Calculated properties

Formula & Symmetry & System & Method & Remark & Result \\
\hline
C & Fd-3m & cleavage on the (311) plane, cut between atomic planes 0.80 Å apart & r2SCAN meta-GGA & - & maximum local magnetic moment at a rigid opening of 1.4 Å 0.37 μB; maximum local magnetic moment at a rigid opening of 1.9 Å 0.38 μB; maximum local magnetic moment at a rigid opening of 2.6 Å 0.37 μB; maximum local magnetic moment at a rigid opening of 3.6 Å 0.37 μB; largest site magnetic moment with the two halves moved rigidly far apart 0.37 μB \\
Ti-site Hf in amorphous Ti₃₈B₂₅N₃₇ & - & averaged over the different sites & r2SCAN meta-GGA & not checked against measurements; a learned potential made the glass; sites were chosen for an easy hop of the host's atom & binding energy to a neighboring Ti vacancy (positive = attractive) 0.35 eV; vacancy-mediated migration barrier into an adjacent Ti vacancy 1.07 eV; Q − Q_self for the vacancy hop, with Ti as the self-diffusing atom (barrier difference less binding) -0.48 eV \\
zinc-blende GaAs & F4̄3m, cubic & iron interstitial, charge +1, spin 3/2, about C3v symmetry, nucleus: Ga with 4 As at 2.39 to 2.50 Å and 1 Fe at 2.62 Å, 2.62 Å from the atom with the most spin & HSE06 hybrid DFT & the isotropic part lacks core polarization & ⁶⁹Ga principal hyperfine coupling constant (smallest in magnitude) -20.2 MHz; intermediate-magnitude principal value of the ⁶⁹Ga hyperfine tensor -20.2 MHz; largest-magnitude principal value of the ⁶⁹Ga hyperfine tensor -20.9 MHz \\
fluorinated m-HfO₂(1̄11) slab with 18.3 F atoms per nm² of surface & - & Xe atom (bonded to 2 F) of intact adsorbed XeF2, surface concentration Γ = 0.76 nm⁻² & HSE06 ΔSCF on r2SCAN+rVV10 geometries & its lab check passed, but had no case like this; the surface is metastable, as it has a lower form; a bond of the surface opens; less sure, as electrons probably drifted into a level that the hole pulls down & BE(Xe 3d5/2) relative to E_vac of the surface prior to adsorption (single-line experimental calibration) 680.10 eV \\
elementary step NbI₅* → NbI₄* + I* on the I-precovered (5.2 per nm²) Si-terminated NbSi₂(101̄2) surface & - & surface cell area 1.53 nm² & RPBE//rev-vdW-DF2 & only an estimate, as no saddle converged; it binds differently on the clean surface; the top lies below the separated reactants or products & transition-state energy relative to that on the clean surface, both referenced to the gas phase 1.14 eV \\
TiN & Fm-3m & Cr on Ti's site at the coherent twin boundary through the cations on (111) & RPBE on r2SCAN geometries & not checked against measurements & segregation energy at the site closest to the fault plane (negative = bound) 0.383 eV \\
β-Si₃N₄(0001) covered with NH₂ (6.0 nm⁻²) and NH (6.0 nm⁻²) & - & band of the antisymmetric N-C stretch of CH3 bonded to N (one mode per cell) at the reacting site after the step N-H* + Mo(NtBu)2(NMe2)2 → N-Mo(NtBu)2(NMe2)* + HNMe2, cell area 1.5 nm² & rev-vdW-DF2 & not checked against measurements; the product may have lower forms & IR intensity per cell from the dynamic dipole normal to the surface 0.3 km/mol \\
wurtzite GaN & P6₃mc, hexagonal & rhodium interstitial, charge 0, spin 1/2, about C1 symmetry, nucleus: N with 3 Ga at 1.85 to 2.10 Å and 1 Rh at 1.92 Å, 1.92 Å from the atom with the most spin & r2SCAN on HSE06 geometries & the sign means little, as η is near 1 & ¹⁴N nuclear quadrupole coupling constant -0.99 MHz \\
strontium and germanium co-doped AlN, hexagonal BN-like polymorph with planarity enforced, 12.5% and 12.5% of cation sites respectively & - & fully relaxed, single Al₃₆Sr₆Ge₆N₄₈ SQS & r2SCAN+rVV10 & - & effective coordination number around N 3.8; average bond length of N 1.953 Å \\
surface reaction MoO₂Br₂_ads → MoO₂Br_ads + Br_ads on Mo(110) with 14.3 × 10¹⁴ cm⁻² of preadsorbed Al & - & surface cell area 1.12 nm² & harmonic transition-state theory on rev-vdW-DF2 & this method missed its lab check on clean surfaces' barriers; may be too fast, as any rise to the separated fragments isn't counted & reactive sticking coefficient at 300 °C (log10) 0.0 \\
α-cristobalite SiO₂(101) surface with 4.9 F atoms per nm² & - & C atom (bonded to 3 H and N; one of 8 alike) of intact adsorbed Sn(NMe2)4, surface concentration Γ = 0.61 nm⁻² & PBEsol ΔSCF on r2SCAN+rVV10 geometries & not checked against measurements & C 1s core-electron binding energy shift (ΔCEBE) relative to C attached to 3 H and one N in gaseous Sn(N(CH3)2)4 0.78 eV \\
ordered Hf₀.₅Zr₀.₅O₂ & Pc, monoclinic & hafnium-site titanium neighboring a hydrogen interstitial, polar orthorhombic phase, Hf and Zr in alternate (001) planes, charge -2, spin 1/2, about C1 symmetry, nucleus: O with 1 Ti at 2.13 Å, 2 Zr at 2.14 to 2.25 Å and 1 Hf at 2.23 Å, 2.13 Å from the atom with the most spin & HSE06 hybrid DFT & - & isotropic part of the ¹⁷O hyperfine tensor 2.83 MHz; anisotropic ¹⁷O hyperfine coupling constant b (A∥ = a + 2b) -1.82 MHz; electric quadrupole interaction constant eQV_zz/h of O-17 -0.79 MHz; η_EFG 0.67; local spin population from Voronoi analysis 0.014 electrons \\
hexagonal La₂O₃ & P3̄m1, trigonal & lanthanum-site aluminum neighboring a hydrogen interstitial, charge state -1, Cs symmetry & RPBE at r2SCAN's lattice & - & average H–La bond length (3 bonds of the defect H, 70-site supercell, single k-point) 2.530 Å; average Al–O bond length (4 bonds of the defect Al, 70-site supercell, single k-point) 1.806 Å \\
reaction [Au(C₂O₄)(H₂O)₂]⁺ + C₂O₄²⁻ ⇌ [Au(C₂O₄)₂]⁻ + 2 H₂O in aqueous solution & - & ligand, in any protonation state: oxalate & ωB97M-V/SMD//B3LYP-D4 with no outer waters & this method missed its lab check; the method's mean absolute error on like measurements is 9.3 log units & log10 of the complex formation constant at 25 °C 28.3; standard reaction Gibbs energy at 25 °C -161.7 kJ mol⁻¹ \\
amorphous indium gallium zinc oxide with an atomic ratio of In:Ga:Zn = 4:2:3 & - & O atom (bonded to 2 In and 2 Zn; 2.49 Å from the defect) at an O vacancy with one H 3.5 Å away (charge -1; as H on metal; the missing O was bonded to 3 In and 1 Zn; the metals nearest to the vacant site are In at 1.9 Å, In at 2.2 Å, In at 2.2 Å, In at 2.4 Å and Zn at 2.9 Å) & r2SCAN meta-GGA & such values missed their lab check; a learned potential made the glass; it may ionize in a larger cell; metals trap two of the electrons, and in HSE06 such forms are almost never as stable as charge +1; the sign means little, as η is near 1 & ¹⁷O quadrupole coupling C_Q (eQV_zz/h) 2.88 MHz; quadrupolar asymmetry 0.96 \\
the aqueous cleavage of the Si-C bond of Si(OH)3-CF3 (a cluster model of a low-k film, as made or after a plasma) by acid hydrolysis with H3O⁺ & - & 3 further explicit waters, etchant at 1 mol/L, an alternative to the lowest path found, associative path & ωB97M-V/SMD//B3LYP-D4 & this method missed its lab check; probably too high, as the hydronium must stay beside the bond & Gibbs energy of activation at 25 °C taken as the largest increase from the reactants or any preceding minimum 153.9 kJ mol⁻¹ \\